Na2Cu(NO3)4 in P21/c / r2SCAN meta-GGA (remark: without LO-TO splitting) / ω_max(Γ): 1540 1/cm
orthorhombic Te₂SO₇ in Pmn2₁ / r2SCAN meta-GGA / (∂Eg/∂T)_V at 300 K: -1.60 meV/K / electron-phonon zero-point renormalization of the band gap (fixed lattice): -593 meV / constant-volume vibrational band-gap renormalisation at 300 K: -930 meV